{"formula": "tetragonal TiPd6Pt", "sg": "P4/mmm, No. 123", "xc": "DFT (r2SCAN)", "average Bader charge of Ti [e]": 1.60, "average Bader charge of Pd [e]": -0.22, "average Bader charge of Pt [e]": -0.30}
{"formula": "rhombohedral BaSe", "sg": "R3m, No. 160", "xc": "r²SCAN + spin-orbit coupling", "SOC-corrected r2SCAN band gap [eV]": 2.35, "observed": "BaSe (Fm-3m): band gap 3.7 eV"}
{"formula": "YF3", "sg": "P63/mmc", "xc": "DFT (r2SCAN)", "electron DOS mass mde [m_0]": 6.1, "conduction band effective density of states Nc at 300 K [per cm³]": 3.7e+20, "energy separation between the two lowest conduction bands [eV]": 0.00, "effective mass of a hole (m*h) [m_0]": 2.7, "hole density-of-states effective mass [m_0]": 4.1, "NV (300 K) [per cm³]": 2.1e+20}
{"formula": "Nb14VGa", "sg": "P4/mmm", "xc": "DFT (r2SCAN)", "modulus of elasticity in shear [GPa]": 32.2, "Young's modulus of elasticity [GPa]": 90.6, "transverse contraction ratio": 0.41, "crystallographic density Dx [g/cm³]": 8.36, "bulk modulus B [GPa]": 166, "universal anisotropic index": 0.95}
{"formula": "MgInSn4", "sg": "C2/m", "xc": "DFT (r2SCAN)", "interband part of Im ε(ω) at a photon energy of 3 eV": 9.2, "interband part of Im ε(ω) at a photon energy of 5 eV": 2.8}
{"formula": "monoclinic C4H10N4O2", "sg": "C2/c, No. 15", "xc": "r²SCAN+rVV10", "electron effective mass me* at 19° from c [m_0]": 8.5, "electron effective mass m* along a direction tilted 19° from the reciprocal axis a* [m_0]": 25, "effective mass of electrons along the crystallographic b axis [m_0]": 32}
{"formula": "monoclinic C16H16N2", "sg": "Cc, No. 9", "xc": "r²SCAN+rVV10", "electron effective mass m* along a direction tilted 10° from the reciprocal axis a* [m_0]": 1.1, "effective mass of electrons along the crystallographic b axis [m_0]": 3.3, "electron effective mass me* at 10° from c [m_0]": 4.9}
{"formula": "orthorhombic ScMg2Au", "sg": "Cmcm, No. 63", "xc": "DFT (r2SCAN)", "nearest-neighbour Mg–Au distance [angstrom]": 2.76, "nearest-neighbour Sc–Au distance [angstrom]": 2.85}
{"formula": "tetragonal Ti3CoIr2", "sg": "P4/mmm, No. 123", "xc": "DFT (r2SCAN)", "EFG Vzz (Co) [×10²¹ V/m²]": 3.37, "ηQ(Co)": 0.00, "Co NQCC (absolute value) [MHz]": 34.2, "highest pure quadrupole resonance frequency of cobalt [MHz]": 7.33}
{"formula": "orthorhombic TiMnSi", "sg": "Pnma, No. 62", "xc": "DFT (r2SCAN)", "Mn NQCC (absolute value) [MHz]": 14.2, "highest pure quadrupole resonance frequency of manganese [MHz]": 3.93, "EFG Vzz (Si) [×10²¹ V/m²]": -0.89, "ηQ(Si)": 0.78}
{"formula": "triclinic C24H32CoN10O10", "sg": "P-1, No. 2", "xc": "hybrid DFT (HSE06)", "calculated minimum direct energy gap [eV]": 3.50}
{"formula": "NiRuP", "sg": "P4/nmm", "xc": "DFT (r2SCAN)", "CIE 1976 lightness": 78, "CIE 1976 a* coordinate": 0.00, "CIELAB yellow-blue coordinate b*": 8, "chroma C*": 8}
{"formula": "Ti3TaMo", "sg": "C2/m", "xc": "DFT (r2SCAN)", "formation energy from the elements [eV per atom]": -0.03}
{"formula": "tetragonal Zr2TiNbN", "sg": "P4/mmm, No. 123", "xc": "DFT (r2SCAN)", "CIE 1976 lightness": 79, "CIE 1976 a* coordinate": -1, "CIELAB yellow-blue coordinate b*": 5, "chroma C*": 5}
{"formula": "tetragonal SrNbO2N", "sg": "P42/mcm, No. 132", "xc": "r²SCAN + spin-orbit coupling", "VB spin splitting [meV]": 0.00, "valence-band spin-splitting constant [eV Å]": 0.00, "spin-orbit-induced spin splitting in the conduction band [meV]": 0.00, "conduction-band spin-splitting coefficient α [eV Å]": 0.00}
{"formula": "hexagonal YZr3", "sg": "P-6m2, No. 187", "xc": "DFT (r2SCAN)", "EFG Vzz (Y) [×10²¹ V/m²]": -4.17, "ηQ(Y)": 0.00}
{"formula": "C16H16S2", "sg": "P21/c", "xc": "r²SCAN+rVV10", "effective mass of electrons along the crystallographic b axis [m_0]": 1.5, "electron effective mass me* at 19° from c [m_0]": 2.4, "electron effective mass m* along a direction tilted 19° from the reciprocal axis a* [m_0]": 5.5}
{"formula": "hexagonal Ba5Al5Bi", "sg": "P-6m2, No. 187", "xc": "DFT (r2SCAN)", "Ba 5d PDOS at EF (states/eV/Ba atom)": 0.25, "Al 3p PDOS at EF (states/eV/Al atom)": 0.13, "Bi 6s PDOS at EF (states/eV/Bi atom)": 0.006, "Bi 6p PDOS at EF (states/eV/Bi atom)": 0.025}
{"formula": "monoclinic K3Pr2HoTe6", "sg": "C2/m, No. 12", "xc": "r²SCAN+rVV10", "remark": "4f levels left out", "energy above hull (E_hull) [meV per atom]": 4, "crystallographic density Dx [g/cm³]": 5.05, "SOC-corrected formation energy [eV per atom]": -1.648}
{"formula": "CaZrBi", "sg": "P4/nmm", "xc": "r²SCAN+rVV10", "N(EF) with SOC [per eV per atom]": 0.27}
{"formula": "CdPuF5", "sg": "C2/c", "xc": "r²SCAN+U", "average volume per atom [Å3/atom]": 18.1}
{"formula": "orthorhombic Fr4IBr3", "sg": "Cmmm, No. 65", "xc": "r²SCAN+rVV10", "energy above hull (E_hull) [meV per atom]": 61, "crystallographic density Dx [g/cm³]": 4.98, "SOC-corrected formation energy [eV per atom]": -1.866}
{"formula": "Ag2TcBr4F2", "sg": "P-1", "xc": "r²SCAN+rVV10 shifted to the HSE06 gap", "index of refraction at 52° to the b-axis for a wavelength of 589 nm": 2.14, "refractive index (589 nm, 45° from c)": 2.52, "real part of the refractive index at 589 nm with the electric field 45° off the a axis": 2.54}
{"formula": "monoclinic GeAsSe", "sg": "C2/m, No. 12", "xc": "r²SCAN+rVV10", "average Bader charge of Ge [e]": 0.72, "average Bader charge of As [e]": -0.17, "average Bader charge of Se [e]": -0.55}